## low-density non-crystalline InGaZnO4 (mass density 5.53 g/cm³), In atom (bonded to 5 O at 2.10 to 2.24 Å), defect-free, quenched sample 5
r²SCAN with semicore states results
remark: such values missed their lab check, which had only other elements; a learned potential made the glass
¹¹⁵In C_Q: -169 MHz